First-principles data

standard-density a-SiO$_2$ network prepared by the bond-switch technique, reaction Si-O + H2 → Si-H + H-O of one molecule with one Si-O bond, at one 1.62 Å bond picked for a low transition state, with the attacked Si bonded to 4 O, and the leaving O to 2 Si at an angle of 122° to the bond
functional: rev-vdW-DF2 on r2SCAN+rVV10 geometries
remark: the same calculation in r2SCAN+rVV10 missed its lab check on reaction energies; the glass is a bond-switching model; the attacked bond doesn't fully break
energy change on reaction, starting from the free gas and the gas-free glass (negative when favoured): 0.93 eV

a-SrTiO$_3$, reaction Sr-O + HCl → Sr-Cl + H-O of one molecule with one Sr-O bond, lowest found in a search over such bonds
functional: r2SCAN on r2SCAN+rVV10 geometries
remark: the same calculation in r2SCAN+rVV10 missed its lab check on reaction energies; a learned potential made the glass; the search is unsure in glasses with a metal; the attacked bond doesn't fully break
energy change on reaction, starting from the free gas and the gas-free glass (negative when favoured): -1.73 eV

dissociation of adsorbed H$_2$O into adsorbed OH and H on Cl-precovered Mo(110) (8.9 Cl atoms per nm²), 1.12 nm² cell
functional: rev-vdW-DF2
remark: not checked against measurements; the layer rearranges into a higher form than its reference, and a lower one may exist
energy of reaction with all species adsorbed separately: -0.73 eV

a-As$_2$Se$_3$, reaction As-Se + H2 → As-H + H-Se of one molecule with one As-Se bond, at one 2.45 Å bond picked as typical, with the attacked As bonded to 3 Se, and the leaving Se to 2 As at an angle of 85° to the bond
functional: r2SCAN on r2SCAN+rVV10 geometries
remark: the same calculation in r2SCAN+rVV10 missed its lab check on reaction energies; a learned potential made the glass
energy change on reaction, starting from the free gas and the gas-free glass (negative when favoured): 0.54 eV

surface reaction CHCCHC(a) → CCHCC(a) + H(a) on the Si termination of HfSi(210) (unit cell axes b < c < a)
functional: optB88-vdW//rev-vdW-DF2
remark: not checked against measurements
energy of reaction with all species adsorbed separately: 0.57 eV

bond scission in adsorbed SiBr$_2$CH$_3$ yielding SiBrCH$_3$* + Br* on the Si/Ti-terminated (131) plane of the C54 polymorph of TiSi$_2$ (Miller indices for a < b < c)
functional: rev-vdW-DF2
remark: not checked against measurements
energy of reaction with all species adsorbed separately: -0.33 eV

reaction cyclo[C(CH3)CH2CH2CHCH]* → MeCpH* + H* on Al-terminated D023-ZrAl3(110), MeCpH: 1-methylcyclopentadiene
functional: optB88-vdW//rev-vdW-DF2
remark: not checked against measurements
energy of reaction with all species adsorbed separately: 0.30 eV

elementary step CH$_2$CHCCH* + * → CH$_2$CHCC* + H* on Ni$_2$Al$_3$(10-11) with Al termination
functional: rev-vdW-DF2
remark: not checked against measurements
energy of reaction with all species adsorbed separately: 0.40 eV

reaction Ru(cyclo[CCHCHCHCHCH])(chd)* → Ru(chd)* + cyclo[CCHCHCHCHCH]* on Al/Ru-terminated RuAl(110), chd: 1,3-cyclohexadiene
functional: optB88-vdW//rev-vdW-DF2
remark: this method puts whole depositions too far uphill; an adsorbate's ring lies on the surface, and has nearly left its metal
energy of reaction with all species adsorbed separately: 0.45 eV

N$_2$H$_4$* + O* → NH$_2$NH* + OH* over Ru(0001) at an O precoverage of 5.9 per nm², 1.02 nm² cell
functional: r2SCAN+rVV10//rev-vdW-DF2
remark: not checked against measurements
energy of reaction with all species adsorbed separately: -0.16 eV

the reaction SiH2I2* → SiH2I* + I* on Ni/Si-terminated NiSi(111) precovered with 6.9 Cl per nm², 1.16 nm² cell
functional: rev-vdW-DF2
remark: not checked against measurements; it may split as it lands
energy of reaction with all species adsorbed separately: -0.34 eV

otherwise adsorbate-free InN(11-20) surface, reaction NH2* → NH* + H* (decomposition of an adsorbed fragment; the group's H moves to a surface N atom that is three or more bonds from its site, and its N atom bonds to a surface In atom that is two bonds from its site) at two bonded surface atoms (In-NH2 and N-H), 1.40 nm² cell
functional: RPBE//r2SCAN+rVV10
remark: not checked against measurements
Δ$_r$E: 0.87 eV
reaction energy for forming the product at the most favourable site found: 0.47 eV

reaction Pt(CH3)2(cod)* → Pt(CH2)(CH3)(cod)* + H* on Pt(111), cod: 1,5-cyclooctadiene
functional: optB88-vdW//rev-vdW-DF2
remark: this method puts whole depositions too far uphill; an adsorbate's ring lies on the surface, and has nearly left its metal
energy of reaction with all species adsorbed separately: -0.02 eV

CF$_3$* dissociation to CF$_2$* + F* at the (100) surface of iridium
functional: optB88-vdW//rev-vdW-DF2
remark: not checked against measurements
energy of reaction with all species adsorbed separately: -0.39 eV

CH$_3$C(O)$_2$CHC(CH$_3$)O* dissociation to CH$_3$C(O)$_2$CHC(CH$_2$)O* + H* at the (100) surface of rhodium
functional: RPBE//rev-vdW-DF2
remark: not checked against measurements
energy of reaction with all species adsorbed separately: -0.38 eV

Si0.5Ge0.5(100)-(2×1), with one Cl on each dimer atom, etch step H(g) → H (on the site's own Ge), with the surface's Ge-Si and Ge-Cl parted, and Si-Cl formed (the first reaction of H• near the Ge-Si back bond of (*Si)GeCl3; once the site has reacted with 2 Cl2), at a site where one Ge atom starts bonded to Cl at 2.17, Cl at 2.17, Cl at 2.17, Si at 2.52 Å, 1.22 nm² cell
functional: r2SCAN+rVV10
remark: not checked against measurements; includes the strain of a crowded layer; one random arrangement of the alloy; the path was followed in a higher electronic state
energy of reaction, separated reactants to product: -1.67 eV

CH$_3$CHCH$_2$* → CH$_3$CHCH* + H* on Al/Cu-terminated θ-CuAl$_2$(101)
functional: rev-vdW-DF2
remark: not checked against measurements
energy of reaction with all species adsorbed separately: -0.22 eV

amorphous Si$_2$N$_2$O surface bearing 1.7 NH$_2$ groups, 3.4 OH groups and 3.4 NH groups per square nanometer, etch step (*N)(*O)2Si(NH2) + H2O(g) → (*N)(*O)2Si(OH) + NH3(g) (H2O replacing NH2), at the Si that starts bonded to O at 1.63, O at 1.64, N at 1.71 and N at 1.72 Å, whose 1.71 Å bond breaks, 1.18 nm² cell
functional: HSE06-D3(BJ)//r2SCAN+rVV10
remark: not checked against measurements; its edge-sharing tetrahedra may be unusually reactive; one patch of a glass that a learned potential made; one site of one small amorphous model; the surface is metastable, as it has a lower form
ΔE (separated reactants → separated products): -0.34 eV
reaction energy from separated reactants to adsorbed products: -0.90 eV
desorption energy of the gas-phase product: 0.56 eV

bare GaSb(110) surface, etch step (*Br)(*Sb)GaBr2 → the surface without it + GaBr3(g) (GaBr3 leaving; once the site has reacted with 3 Br2), 1.58 nm² cell
functional: r2SCAN+rVV10
remark: not checked against measurements
reaction energy (to separated products), optimal site found: 1.06 eV

bare In$_{0.5}$Ga$_{0.5}$As(110) surface, etch step *InF2 + HF(g) → *InF2-F + H (on 1 As), where F is shared with Ga (HF splitting its H-F bond; once the site has reacted with 2 HF), 1.46 nm² cell
functional: r2SCAN+rVV10
remark: not checked against measurements; the alloy is an ordered stand-in
energy of reaction, separated reactants to product: -0.80 eV

otherwise H-covered Ge(111), reaction F* + H* → HF(g) (recombinative desorption) at two neighbouring top atoms (Ge-F and Sn-H), 1.25 nm² cell
functional: r2SCAN+rVV10
remark: not checked against measurements
reaction energy to the separated products: 1.64 eV
reaction energy with products still adsorbed: 1.26 eV
desorption energy of the gaseous product: 0.38 eV

reaction Zr(N(CH3)2)3(Cp)* → Zr(cyclo[CCHCHCHCH])(N(CH3)2)3* + H* on Si-terminated ZrSi2(021) (axes c < a < b)
functional: RPBE//rev-vdW-DF2
remark: this method puts whole depositions too far uphill
energy of reaction with all species adsorbed separately: -0.36 eV

surface reaction Al(CH$_3$CH(CH$_2$)CH$_3$)(C5H5)(ad) → Al(CH$_3$CH(CH$_2$)CH$_3$)(ad) + C5H5(ad) on Al-terminated NiAl (100)
functional: r2SCAN+rVV10//rev-vdW-DF2
remark: this method puts whole depositions too far uphill; an adsorbate's ring lies on the surface, and has nearly left its metal
energy of reaction with all species adsorbed separately: -1.16 eV

a-WO$_3$, reaction W-O + NH3 → W-NH2 + H-O of one molecule with one W-O bond, at one 1.94 Å bond picked for a low transition state, with the attacked W bonded to 5 O, and the leaving O to 2 W at an angle of 105° to the bond
functional: r2SCAN+rVV10
remark: this method missed its lab check on reaction energies; a learned potential made the glass; other bonds change too; its cells are open ones, with large voids; the search is unsure in glasses with a metal; counted from a lower form of the glass
energy change on reaction, starting from the free gas and the gas-free glass (negative when favoured): -0.75 eV